{"formula": "PaK2Te3O12", "sg": "R-3m, No. 166", "xc": "r²SCAN", "orbital-resolved DOS at EF for Pa 6d (eV⁻¹ per Pa atom)": 0.045, "orbital-resolved DOS at EF for Pa 5f (eV⁻¹ per Pa atom)": 0.20, "orbital-resolved DOS at EF for Te 5s (eV⁻¹ per Te atom)": 0.15, "orbital-resolved DOS at EF for Te 5p (eV⁻¹ per Te atom)": 0.016, "orbital-resolved DOS at EF for O 2p (eV⁻¹ per O atom)": 0.046}
{"formula": "Ag2BeCl4 (silver beryllium chloride)", "sg": "I-42m, No. 121", "xc": "r2SCAN+rVV10 shifted to the HSE06 gap", "refractive index extrapolated to infinite wavelength": 1.89, "high-frequency dielectric constant ε∞": 3.58, "index of refraction at 589 nm": 1.93, "birefringence in the long-wavelength limit": 0.049, "589 nm birefringence": 0.055, "νd": 36}
{"formula": "BaAg3 intermetallic", "sg": "R-3m, No. 166", "xc": "r²SCAN", "plasma energy [eV]": 4.41, "rms Fermi velocity ⟨v_F²⟩^(1/2) [×10⁵ m/s]": 7.79, "figure of merit ρ0λ [×10⁻¹⁶ Ω m²]": 21.0, "smallest principal plasma frequency [eV]": 3.08, "ħω_p (max) [eV]": 4.94, "resistivity–mean free path product along the best axis [×10⁻¹⁶ Ω m²]": 17.8}
{"formula": "Ba2Pd3AuBi4", "sg": "P-4m2", "xc": "r2SCAN+rVV10", "R(450 nm) [%]": 40, "R(550 nm) [%]": 43, "R(633 nm) [%]": 48, "R(650 nm) [%]": 49}
{"formula": "Pd3Te2Se2", "sg": "C2/m, No. 12", "xc": "r²SCAN", "imaginary part of the interband dielectric function at 0.5 eV": 74, "imaginary part of the interband dielectric function at 0.75 eV": 70, "imaginary part of the interband dielectric function at 1 eV": 56, "imaginary part of the interband dielectric function at 1.25 eV": 46, "imaginary part of the interband dielectric function at 1.5 eV": 34, "imaginary part of the interband dielectric function at 2 eV": 16}
{"formula": "CeK2Si3O9", "sg": "P6_3/m, No. 176", "xc": "r²SCAN", "density of states effective mass for electrons [m₀]": 41, "effective density of states for electrons at T = 300 K [cm^-3]": 6.5e+21, "energy separation to the next conduction band [eV]": 0.00, "effective hole mass [m₀]": 4.1, "DOS effective mass m*_DOS (holes) [m₀]": 9.3, "valence band effective density of states Nv at 300 K [cm^-3]": 7.1e+20}
{"formula": "PbS (lead sulfide)", "sg": "P6_3mc, No. 186", "xc": "r2SCAN+rVV10", "valence-band separation Ev1 − Ev2 [eV]": 1.67}
{"formula": "Rb3OsO6H2", "sg": "P2_1/m, No. 11", "xc": "r²SCAN", "valence band effective density of states Nv at 300 K [cm^-3]": 6.1e+20, "separation of the two highest valence bands in the VBM spin channel [eV]": 0.00, "separation of the valence-band edges of the two spin channels [eV]": 1.38}
{"formula": "GaGeSb", "sg": "P-3m1, No. 164", "xc": "r2SCAN+rVV10", "ρλ figure of merit along the worst transport axis [×10⁻¹⁶ Ω m²]": 301}
{"formula": "Ca3GaAl3 intermetallic", "sg": "C2/m, No. 12", "xc": "r²SCAN", "per-atom electron population of the occupied Ga(4s) states": 1.2, "EF-referenced center of mass of the occupied Ga 4s partial DOS [eV]": -6.63, "per-atom electron population of the occupied Ga(4p) states": 2.7, "EF-referenced center of mass of the occupied Ga 4p partial DOS [eV]": -2.58, "per-atom electron population of the occupied Al(3p) states": 2.7, "EF-referenced center of mass of the occupied Al 3p partial DOS [eV]": -1.87}
{"formula": "GaAg2TeSe4", "sg": "P1, No. 1", "xc": "r2SCAN+rVV10", "CIE L*": 67, "color coordinate a*": -4, "b* coordinate in CIELAB colour space": 1, "C*": 4}
{"formula": "LaPd9In2 intermetallic", "sg": "P4/mmm, No. 123", "xc": "r²SCAN", "ratio of absorption cross-section to particle volume for a small sphere suspended in water at wavelengths of 400 to 700 nm [μm²/μm³]": 16, "ratio of absorption cross-section to particle volume for a small sphere suspended in water at wavelengths of 700 to 1350 nm [μm²/μm³]": 5.0}
{"formula": "ZrVAs (zirconium vanadium arsenide)", "sg": "I4/mmm, No. 139", "xc": "r²SCAN", "avg. Bader vol. (Zr) [Å3]": 15.4, "avg. Bader vol. (V) [Å3]": 12.5, "avg. Bader vol. (As) [Å3]": 22.5}
{"formula": "Sc6SnS4", "sg": "Cmcm", "xc": "r²SCAN", "bare conduction-electron plasma energy Ep [eV]": 2.37, "lowest of the three principal unscreened plasma energies [eV]": 1.96, "lowest plasmon energy [eV]": 18.15, "plasmonic figure of merit −ε′/ε″ at 633 nm": 0.80, "solar absorptance of an opaque sample [%]": 43, "luminous transmittance T_lum for a 10 nm thin film [%]": 52}
{"formula": "Nb3Rh3Pd2 intermetallic", "sg": "Immm, No. 71", "xc": "r²SCAN", "mean ε2 over 800–2500 nm (interband only, no Drude term)": 49}
{"formula": "La2Pt2Ag3 intermetallic", "sg": "C2/m, No. 12", "xc": "r²SCAN", "formation energy per atom [eV atom⁻¹]": -0.7}
{"formula": "LiCrS2 (lithium chromium sulfide)", "sg": "P-3m1, No. 164", "xc": "r²SCAN", "compression modulus [GPa]": 66}
{"formula": "HgAg2GeSe4", "sg": "I-42m, No. 121", "xc": "r2SCAN+rVV10", "per-atom electron population of the occupied Ge(4p) states": 2.2, "per-atom electron population of the occupied Se(4p) states": 4.7, "EF-referenced center of mass of the occupied Se 4p partial DOS [eV]": -3.02}
{"formula": "CuRaP2O7", "sg": "P-1, No. 2", "xc": "r2SCAN shifted to the HSE06 gap", "refractive index along the b axis at 589 nm": 1.64, "RI at 589 nm (close to the ab-plane normal)": 1.69, "index of refraction for 589 nm light polarized perpendicular to the bc-plane": 1.75}
{"formula": "Rb2CeI6 (rubidium cerium iodide)", "sg": "P2_1/c, No. 14", "xc": "r2SCAN+rVV10", "formation energy per atom [eV atom⁻¹]": -1.5}
{"formula": "TbMg3", "sg": "Fm-3m", "xc": "r²SCAN", "shear modulus μ [GPa]": 30.0, "tensile modulus [GPa]": 72.9, "Poisson ratio": 0.22, "calculated density [g/cm^3]": 3.95, "bulk modulus [GPa]": 42.8, "universal elastic anisotropy (AU)": 1.6}
{"formula": "KTb2CuS4 (potassium terbium copper sulfide)", "sg": "Cmcm, No. 63", "xc": "r2SCAN shifted to the HSE06 gap", "refractive index extrapolated to infinite wavelength": 2.37, "high-frequency dielectric constant ε∞": 5.60, "index of refraction at 589 nm": 2.53, "birefringence in the long-wavelength limit": 0.129, "589 nm birefringence": 0.152, "direct absorption onset at α = 1 μm⁻¹ [eV]": 2.26}
{"formula": "Pd12Au3Sn intermetallic", "sg": "P4/mmm, No. 123", "xc": "r²SCAN", "bare conduction-electron plasma energy Ep [eV]": 4.76, "lowest of the three principal unscreened plasma energies [eV]": 4.46, "plasmonic figure of merit −ε′/ε″ at 633 nm": 0.59, "solar absorptance of an opaque sample [%]": 31, "luminous transmittance T_lum for a 10 nm thin film [%]": 26, "energy width ΔE of the hyperbolic window [eV]": 0.00}
{"formula": "Zr9O2N4", "sg": "P-3c1, No. 165", "xc": "r²SCAN", "g(EF) [per eV per atom]": 0.37}
{"formula": "Ba2In5As5 (barium indium arsenide)", "sg": "Pnma, No. 62", "xc": "r2SCAN+rVV10", "pressure derivative of the band gap [meV/GPa]": 9.0, "calculated volumetric deformation potential of the energy gap [eV]": -0.42, "calculated direct band gap deformation potential ∂Eg,dir/∂ln V [eV]": -0.42, "bulk modulus [GPa]": 46.8}
{"formula": "GaCrWO6 (gallium chromium tungsten oxide)", "sg": "P4_2nm, No. 102", "xc": "r2SCAN+U", "per-atom electron population of the occupied W(5d) states": 2.9, "VBM-referenced center of mass of the occupied W 5d partial DOS [eV]": -5.11, "per-atom electron population of the occupied O(2p) states": 4.9, "VBM-referenced center of mass of the occupied O 2p partial DOS [eV]": -3.42}
{"formula": "Pd6InO8 (palladium indium oxide)", "sg": "Fm-3m, No. 225", "xc": "r²SCAN", "Pd–O nearest-neighbor distance [Å]": 2.00, "In–O nearest-neighbor distance [Å]": 2.28}
{"formula": "Hf2Pd intermetallic", "sg": "I4/mmm, No. 139", "xc": "r²SCAN", "orbital-resolved DOS at EF for Hf 5d (eV⁻¹ per Hf atom)": 0.60, "orbital-resolved DOS at EF for Pd 4d (eV⁻¹ per Pd atom)": 0.21}
{"formula": "Rb2KYCl6 (rubidium potassium yttrium chloride)", "sg": "P2_1/c, No. 14", "xc": "r2SCAN+rVV10", "m*h,b [m₀]": 17, "effective mass of holes at 2° to the ab-plane normal [m₀]": 18, "hole band mass in a direction inclined at 2° to [100] [m₀]": 35}
{"formula": "Ni5GeSe2", "sg": "I4/mmm, No. 139", "xc": "r2SCAN+rVV10", "bare conduction-electron plasma energy Ep [eV]": 2.98, "lowest of the three principal unscreened plasma energies [eV]": 0.75, "lowest plasmon energy [eV]": 19.38, "plasmonic figure of merit −ε′/ε″ at 633 nm": 0.24, "solar absorptance of an opaque sample [%]": 41, "luminous transmittance T_lum for a 10 nm thin film [%]": 24}
{"formula": "Sr3Au3Zn2 intermetallic", "sg": "Cmcm, No. 63", "xc": "r²SCAN", "electric field gradient Vzz at Zn [×10²¹ V/m²]": 3.16, "EFG asymmetry (Zn)": 0.04, "absolute value of the nuclear quadrupole coupling constant of zinc [MHz]": 9.33, "Zn NQR frequency ν_NQR (highest line) [MHz]": 2.80}
{"formula": "CrNb4S8 (chromium niobium sulfide)", "sg": "P6_3/mmc, No. 194", "xc": "r²SCAN", "avg. Bader vol. (Cr) [Å3]": 9.8, "avg. Bader vol. (Nb) [Å3]": 13.1, "avg. Bader vol. (S) [Å3]": 21.5}